First-principles data

DFT (PBEsol) gives orthorhombic WRuP₂(0 1 0) surface [#31] (17.4 Å thick) a γ_surf of 2.4 J m⁻².

DFT (PBEsol) predicts that the (10-10) surface of Al2InGa3Sb6 [P31m] (19.7 Å film) has a γ_surf of 0.5 J m⁻².

DFT (PBEsol) predicts that dhcp cobalt metal(0001) surface (4.0 Å thick) has a γ_surf of 2.4 J m⁻². Experimentally, Co (phase not stated) has a mean surface energy of 1.95 J/m² (at melting point).

DFT (PBEsol) gives the (010) surface of BeHgZnTe3 [Cm] (4.3 Å film) a γ_surf of 0.2 J m⁻².

r2SCAN+rVV10 gives the (110) surface of rock-salt PbSe [Fm-3m] (8.8 Å film) a γ_surf of 0.4 J m⁻².

SevenNet-l3i5 (machine-learned potential) gives monoclinic PtNiGe₂(0 1 0) surface [#11] (3.6 Å thick) a γ_surf of 0.7 J m⁻².

PET-OMat-S (machine-learned potential) predicts that the (100) surface of TaPtSi2 [Pmn21] (3.5 Å film) has a γ_surf of 1.4 J m⁻².

PBE+D3 gives orthorhombic AuCuSn₂(1 0 0) surface [#58] (10.5 Å thick) a γ_surf of 1.3 J m⁻².